Simulation summary

crystal & symmetry & system & method & remark & result \\
\hline
Ni$_{3}$Al$_{2}$ & Fdd2 & Pt substituting for Ni (Pt$_\text{Ni}$) (site 1 of 2), 1 in 18 & r2SCAN & - & DOS within ~0.4 eV of E$_{F}$ 0.607 states/eV per atom \\
LiCu$_{3}$AgZn$_{4}$ & Imm2 & - & SevenNet-0 (machine-learned potential) & - & heat of formation -0.09 eV per atom \\
BaCaCdAs$_{2}$ & Cmc2$_{1}$ & (100)-oriented surface, 6.6 Å film & HSE06 & - & specific surface energy 0.84 J m⁻² \\
RuCo4Ni2 & I4mm & (100) surface, 5.0 Å film & r2SCAN & doubtful: the cells may differ in a second way, such as a distortion that only some of them made, so their differences needn't come from the stated change & specific surface energy 2.37 J m⁻² \\
BaCoS2O8 & C2/m & neutral O vacancy (site 3 of 3), 36-atom cell & HSE06 & - & calculated widest band gap in the vicinity of the Fermi level 4.458 eV; calculated energy gap between occupied and unoccupied states 4.458 eV; total spin magnetic moment of the cell 9 μ_B; max. atomic spin moment m$_{s}$ 2.713 μ_B \\
In$_{2}$AlAs$_{2}$Sb & I$\bar{4}$m2 & (100)-oriented surface, 6.5 Å film & HISS+SOC & - & IP 5.21 eV \\
Au3InAl & P21/m & (010) surface, 4.3 Å film & PET-MAD-S 1.6 (machine-learned potential) & - & specific surface energy 0.82 J m⁻² \\
In$_{3}$N$_{2}$P & Imm2 & (100)-oriented surface, 5.6 Å film & BEEF-vdW & - & EA 4.67 eV \\
TaCo$_{3}$ & P6$_{3}$/mmc & Rh substituting for Co (Rh$_\text{Co}$), 1 in 18 & r2SCAN & - & DOS within ~0.4 eV of E$_{F}$ 0.868 states/eV per atom \\
MgCdTaPd$_{9}$ & I4/mmm & - & optPBE-vdW & - & DOS within ~0.4 eV of E$_{F}$ 0.697 states/eV per atom \\
CrIr$_{5}$ & P4/mmm & (110)-oriented surface, 3.8 Å film & r²SCAN+rVV10 & doubtful: the cells may be in different spin or electronic states, so their differences needn't come from the stated change & specific surface energy 3.61 J m⁻² \\
stannite Cu₂HgSnTe₄ & - & vanadium at the Sn position, 1 in 4 & r2SCAN & doubtful: the moment doesn't fit the electron count, so bands are partly filled on this k-mesh & total spin magnetic moment of the cell 1.833 μ_B; max. atomic spin moment m$_{s}$ 2.101 μ_B \\